Computed values

a single Pd adatom at a B step (with a triangular microfacet) of Hf(0001) was studied in transition-state theory on PBEsol (remark: the same calculation in r2SCAN+rVV10 missed its lab check on barriers), where its step-down hop rate per path at 25 °C equals 8.4e-12 s⁻¹, its step-down hop rate per path at 100 °C equals 4.4e-07 s⁻¹, its step-down hop rate per path at 250 °C equals 0.11 s⁻¹ and its step-down hop rate per path at 400 °C equals 100 s⁻¹.